We ran PBE on cubic TiW₂Al (Fm3̄m) and found that its enthalpy of formation is 0.21 eV per atom.

We ran r2SCAN on triclinic Pb₅Ta₂O₈I₄ (P1) and found that its total magnetic moment per atom is 0.00 μ_B/atom.